Computed values

Q: What does r²SCAN give for the (100) face of LaPd$_{2}$Sb$_{2}$ (space group P4/nmm) (4.6 Å thick film)?
A: The N(E) within ~0.2 eV of E$_{F}$ is 0.515 states/eV per atom.

Q: What does r²SCAN give for the (10-10) face of La$_{3}$CoAl$_{3}$Sn$_{2}$ (space group P-62m) (19.2 Å thick film)?
A: The N(E) within ~0.2 eV of E$_{F}$ is 0.530 states/eV per atom.

Q: What does optB86b-vdW give for NbCu$_{2}$ (space group P6/mmm)?
A: The N(E) within ~0.2 eV of E$_{F}$ is 0.308 states/eV per atom and the mean Fermi speed is 5.398 10⁵ m/s.

Q: What does r²SCAN+rVV10 give for the (11-20) face of ordered Hf$_{0.5}$Zr$_{0.25}$Ti$_{0.25}$N (space group R-3m) (4.7 Å thick film)?
A: The N(E) within ~0.2 eV of E$_{F}$ is 0.605 states/eV per atom.